Simulation summary

Q: What does r2SCAN molecular dynamics give for the recoil ejection of Si(OH)2 from the surface of α-quartz SiO₂(0001) with 9.7 geminal silanols per nm² (kick along the outward normal to the group Si(OH)2 as a whole, which has 2 Si-O bonds to the surface and whose Si lies 1.00 Å below the highest atom, 1.44 nm² cell at 0 K, one trajectory after a recoil of 17.04 eV, the departing fragment being the kicked atoms with any ligands that hung on them, less any that have broken away) (remark: may be off, as the trajectory didn't conserve energy well)?
A: The maximum restoring force on the departing fragment is 9.38 eV/Å and the height gained by the departing fragment at the maximum pull-back force is 1.07 Å.

Task: estimate the r2SCAN molecular dynamics result for the recoil ejection of TiCl from the surface of initially bare TiN(100) surface with N replaced by 3 Cl (1.4 per nm²) (kick along the outward normal to the group TiCl as a whole with ligands that it shared with its neighbours, which has 4 Ti-N and 3 Cl-Ti bonds to the surface and whose Ti lies 2.53 Å below the highest atom, 0.71 nm² cell at 0 K, one trajectory after a recoil of 9.946 eV, the departing fragment being the kicked atoms with any ligands that hung on them, less any that have broken away).
Answer: maximum restoring force on the departing fragment 3.30 eV/Å and height gained by the departing fragment at the maximum pull-back force 0.50 Å

Q: What does r2SCAN molecular dynamics give for the recoil ejection of HfF from the surface of m-HfO₂(001), bare and reconstructed, then with O replaced by 2 F at 11.4 per nm² (kick along the outward normal to the group HfF as a whole with ligands that it shared with its neighbours, which has 2 Hf-O, 4 Hf-F and 1 F-Hf bonds to the surface and whose Hf lies 1.22 Å below the highest atom, 1.06 nm² cell at 0 K, one trajectory after a recoil of 20.23 eV, the departing fragment being the kicked atoms with any ligands that hung on them, less any that have broken away) (remark: may be off, as the trajectory didn't conserve energy well)?
A: The maximum restoring force on the departing fragment is 7.45 eV/Å and the height gained by the departing fragment at the maximum pull-back force is 0.58 Å.

Q: What does r2SCAN molecular dynamics give for the recoil ejection of SiCl3 from the surface of Cl/Si(100) at a coverage of 13.5 nm⁻² (substrate initially bare with p(2×2) buckled dimers) (kick along the outward normal to the group SiCl3 as a whole, which has 1 Si-Si bond to the surface and whose Si lies 1.88 Å below the highest atom, 1.18 nm² cell at 0 K, one trajectory after a recoil of 3.445 eV, the departing fragment being the kicked atoms with any ligands that hung on them, less any that have broken away) (remark: may be off, as the trajectory didn't conserve energy well)?
A: The maximum restoring force on the departing fragment is 1.82 eV/Å and the height gained by the departing fragment at the maximum pull-back force is 2.04 Å.

Task: estimate the r2SCAN molecular dynamics result for the recoil ejection of ZnF from the surface of rearranged form of amorphous InGaZnO4 with OH, then modified (added HF: 5.2 per nm²) (kick along the outward normal to the group ZnF as a whole with ligands that it shared with its neighbours, which has 3 Zn-O, 1 Zn-F and 1 F-Zn bonds to the surface and whose Zn lies 3.80 Å below the highest atom, 1.16 nm² cell at 0 K, one trajectory after a recoil of 10.98 eV, the departing fragment being the kicked atoms with any ligands that hung on them, less any that have broken away) (remark: may be off, as the trajectory didn't conserve energy well; a learned potential made the glass).
Answer: maximum restoring force on the departing fragment 3.99 eV/Å and height gained by the departing fragment at the maximum pull-back force 1.06 Å